Simulation summary

(1 0 0)-oriented Hf2PdCu2 surface in No. 127, 13.6 Å thick layer
functional: r²SCAN
average nearest-neighbor distance: 2.561 Å
z_max − z_min of the slab's atomic positions: 12.16 Å
min. internuclear distance: 2.423 Å

(11-20)-oriented CsAuF6 surface in No. 166, 16.1 Å thick layer
functional: HSE06
average nearest-neighbor distance: 2.053 Å
z_max − z_min of the slab's atomic positions: 14.88 Å
min. internuclear distance: 1.888 Å

(0 1 0)-oriented Hf4CN surface in No. 65, 3.8 Å thick layer
functional: r²SCAN
average nearest-neighbor distance: 2.208 Å
z_max − z_min of the slab's atomic positions: 2.902 Å
min. internuclear distance: 2.195 Å

Pd2AuAg2In2 in C2/m, (100) surface, 9.1 Å film
functional: r²SCAN
average nearest-neighbor distance: 2.753 Å
z_max − z_min of the slab's atomic positions: 8.333 Å
min. internuclear distance: 2.666 Å

(1 0 0)-oriented InAl2P2As surface in No. 119, 6.0 Å thick layer
functional: HSE06
average nearest-neighbor distance: 2.408 Å
z_max − z_min of the slab's atomic positions: 4.481 Å
min. internuclear distance: 2.354 Å

(1 0 0)-oriented CdSbP surface in No. 5, 6.6 Å thick layer
functional: HSE06
average nearest-neighbor distance: 2.539 Å
z_max − z_min of the slab's atomic positions: 5.843 Å
min. internuclear distance: 2.181 Å

(1 0 0)-oriented CoPtPdNi surface in No. 119, 3.8 Å thick layer
functional: PBEsol
average nearest-neighbor distance: 2.465 Å
z_max − z_min of the slab's atomic positions: 2.243 Å
min. internuclear distance: 2.429 Å

(1 1 0)-oriented MgSn2Sb2 surface in No. 36, 9.1 Å thick layer
functional: r²SCAN
average nearest-neighbor distance: 2.877 Å
z_max − z_min of the slab's atomic positions: 8.704 Å
min. internuclear distance: 2.755 Å

NbCu2 in P6/mmm, (11-20) surface, 8.5 Å film
functional: r²SCAN
average nearest-neighbor distance: 2.498 Å
z_max − z_min of the slab's atomic positions: 6.473 Å
min. internuclear distance: 2.403 Å

CsHg2GaTe4 in I222, (001) surface, 9.4 Å film
functional: HSE06
average nearest-neighbor distance: 2.809 Å
z_max − z_min of the slab's atomic positions: 8.336 Å
min. internuclear distance: 2.639 Å

LiMoOsAl in F-43m, (110) surface, 4.3 Å film
functional: r²SCAN
average nearest-neighbor distance: 2.564 Å
z_max − z_min of the slab's atomic positions: 4.263 Å
min. internuclear distance: 2.452 Å

(0 1 0)-oriented PdSeI2 surface in No. 2, 12.8 Å thick layer
functional: PBEsol
average nearest-neighbor distance: 2.549 Å
z_max − z_min of the slab's atomic positions: 11.95 Å
min. internuclear distance: 2.404 Å

ScPd2Ga in Fm-3m, (110) surface, 20.0 Å film
functional: r²SCAN
average nearest-neighbor distance: 2.704 Å
z_max − z_min of the slab's atomic positions: 18.00 Å
min. internuclear distance: 2.619 Å

(1 0 1)-oriented Sm2BiO2 surface in No. 139, 3.8 Å thick layer
functional: PBEsol
average nearest-neighbor distance: 2.397 Å
z_max − z_min of the slab's atomic positions: 2.027 Å
min. internuclear distance: 2.178 Å

(1 0 1)-oriented MoFe4 surface in No. 87, 7.9 Å thick layer
functional: r²SCAN
remark: doubtful
average nearest-neighbor distance: 2.431 Å
z_max − z_min of the slab's atomic positions: 7.181 Å
min. internuclear distance: 2.369 Å

(10-10)-oriented UIrAl surface in No. 189, 17.7 Å thick layer
functional: PBEsol
average nearest-neighbor distance: 2.667 Å
z_max − z_min of the slab's atomic positions: 16.40 Å
min. internuclear distance: 2.533 Å

MoIrAl, (001)-oriented film, ~11 Å slab cut parallel to {10-10} of the hexagonal parent structure, with Ge occupying the outermost Al sites
functional: PBEsol
average nearest-neighbor distance: 2.451 Å
vertical height h between the lowest and highest atoms: 10.22 Å
shortest interatomic distance between a substituted site and the remainder of the film: 2.571 Å

(0 1 0)-oriented TiIr5 surface in No. 65, 11.6 Å thick layer
functional: r²SCAN
average nearest-neighbor distance: 2.645 Å
z_max − z_min of the slab's atomic positions: 9.474 Å
min. internuclear distance: 2.600 Å

(11-20)-oriented TiCoSn surface in No. 194, 8.8 Å thick layer
functional: r²SCAN
average nearest-neighbor distance: 2.523 Å
z_max − z_min of the slab's atomic positions: 7.500 Å
min. internuclear distance: 2.431 Å

ScIn2AlN4 in I-4, (100) surface, 7.2 Å film
functional: r²SCAN
average nearest-neighbor distance: 1.945 Å
z_max − z_min of the slab's atomic positions: 6.383 Å
min. internuclear distance: 1.816 Å

(11-20)-oriented Na2Ta2SeS3 surface in No. 156, 6.8 Å thick layer
functional: PBEsol
average nearest-neighbor distance: 2.499 Å
z_max − z_min of the slab's atomic positions: 5.776 Å
min. internuclear distance: 2.357 Å

CuRuBr6 in No. 12, ultrathin sheet, 1-layer-thick film
functional: r2SCAN+D3(BJ)
average nearest-neighbor distance: 2.416 Å
vertical height h between the lowest and highest atoms: 3.371 Å
cell length a: 7.221 Å
unit cell dimension b: 11.07 Å

(1 0 0)-oriented RbLiZnO2 surface in No. 119, 3.5 Å thick layer
functional: HSE06
average nearest-neighbor distance: 2.078 Å
z_max − z_min of the slab's atomic positions: 5.577 Å
min. internuclear distance: 1.839 Å

Ta3Ni2 in I4/mmm, (110) surface, 6.7 Å film
functional: r²SCAN
average nearest-neighbor distance: 2.568 Å
z_max − z_min of the slab's atomic positions: 4.612 Å
min. internuclear distance: 2.481 Å